Computed values

Calculations on an extra Ag atom in amorphous SiOₓ with x = 1.5 (charge +1, mean over cells) with DFT (r2SCAN) (remark: the glass is a bond-switching model) yield a M_tot (migration transition state) of 0.0 Bohr magnetons, a nearest-neighbor distance of Ag at the transition state of migration of 2.29 Å and a glass strain energy at the top of the migration barrier of 0.33 eV.

Calculations on the band of the rock of CH2 bonded to C and three Ru (2 modes per cell) at the reacting site after the step ZnEt* → Zn* + Et* (earlier: ZnEt2 dissociates at its bond to Et) on bare Ru(0001) (1.0 nm² cell) with r2SCAN+rVV10 (remark: such values missed their lab check in r2SCAN+rVV10; the product may have lower forms) yield a harmonic wave number of the lowest-energy mode in the band of 613 cm⁻¹ and a harmonic vibrational frequency of the band's highest mode of 618 cm⁻¹.

With rev-vdW-DF2, we obtain for a single Rh-for-Si substitution in the terminating Ni/Si plane of NiSi(010) (axes b < a < c) (remark: this method missed its lab check on pure metals) a Rh-for-Si substitution energy vs. solid rhodium and silicon of 1.11 eV and a segregation energy relative to the equivalent site 5.0 Å below the surface (negative if this site is favored) of -0.82 eV.

Calculations on the reaction AlMe2* → AlMe* + Me* (further dissociation; following AlMe3 → AlMe2* + Me*; the grafted Al is bonded to one N of the surface) on adsorbate-free TiN(100) (1.16 nm² cell) with transition-state theory on r2SCAN+rVV10 (remark: not checked against measurements; its electronic state is in doubt; the saddle may be that of another motion) yield a log10 of k in 1/s for the activated step at a temperature of 100 °C of -4.9, a log10 of k in 1/s for the activated step at a temperature of 200 °C of -1.2, a log10 of k in 1/s for the activated step at a temperature of 300 °C of 1.3 and a log10 of k in 1/s for the activated step at a temperature of 400 °C of 3.0.